Computed values

We ran HSE06 on orthorhombic Ta2WMoN4 [Pmm2] (remark: doubtful: it includes the strain energy of another functional's geometry) and found that its formation energy is -0.70 eV per atom. When orthorhombic AgPdSn [Imm2] is calculated with HSE06 (remark: doubtful: it includes the strain energy of another functional's geometry), the formation energy is -0.33 eV per atom. When triclinic Ra3Sr3S2O4 [P-1] is calculated with r2SCAN, the formation energy is -2.48 eV per atom. We ran AM05 on monoclinic CdHg4SSeTe3 [Cm] (remark: doubtful: it includes the strain energy of another functional's geometry) and found that its formation energy is -0.24 eV per atom. When tetragonal ScRhZn2 [I4/mmm] is calculated with HSE06 (remark: doubtful: it includes the strain energy of another functional's geometry), the formation energy is -0.68 eV per atom. We ran LDA on monoclinic Hg4SeS2Te [Pm] and found that its formation energy is -0.18 eV per atom. We ran PBEsol on rhombohedral silver aluminum telluride [R-3m] and found that its formation energy is -0.21 eV per atom. We ran LDA on cubic FrRbLuInI6 [F-43m] (remark: doubtful: it includes the strain energy of another functional's geometry) and found that its formation energy is -1.45 eV per atom. When cubic Ag2NaIrH6 [Fm-3m] is calculated with r2SCAN+D3(BJ), the formation energy is 0.00 eV per atom. We ran PBEsol on tetragonal LuBi2O4Cl [P4/mmm] and found that its formation energy is -2.08 eV per atom. We ran HSE06 on tetragonal In2SbS [P4/mmm] and found that its formation energy is -0.25 eV per atom. We ran r2SCAN on rhombohedral Sr3CaRh6Mg2 [R3m] and found that its formation energy is -0.32 eV per atom. We ran HSE06 on triclinic ordered Lu2Se2.5S0.5 [P-1] (remark: doubtful: it includes the strain energy of another functional's geometry) and found that its formation energy is -2.05 eV per atom. When monoclinic CsInI2 [C2/c] is calculated with PET-OMat-S (machine-learned potential), the formation energy is -1.12 eV per atom. When orthorhombic Ta2WMoC4 [Pmm2] is calculated with HSE06 (remark: doubtful: it includes the strain energy of another functional's geometry), the formation energy is -0.22 eV per atom. We ran OFR2 on trigonal Zr4Pt2CN [P-3m1] and found that its formation energy is -1.11 eV per atom. When rhombohedral NiGeO3 [R3c] is calculated with r2SCAN (remark: not the ground state), the formation energy is -1.51 eV per atom. We ran MS1 on hexagonal TaNb3C2N2 [P-6m2] and found that its formation energy is -0.79 eV per atom. When NaRhTe2 [R3m] is calculated with WC (remark: doubtful: it includes the strain energy of another functional's geometry), the formation energy is -0.54 eV per atom. When LaRh2Pt3 [Cmmm] is calculated with LDA, the formation energy is -0.58 eV per atom. We ran PBEsol on Sc4SnN2Se [P-6m2] and found that its formation energy is -1.63 eV per atom. When HfTa2VC2 [Pm] is calculated with r2SCAN, the formation energy is -0.63 eV per atom. We ran rev-vdW-DF2 on monoclinic PdTaNbS4Se2 [Cm] and found that its formation energy is -0.94 eV per atom. We ran PBEsol on rhombohedral SrRuZnH6 [R3m] and found that its formation energy is -0.32 eV per atom.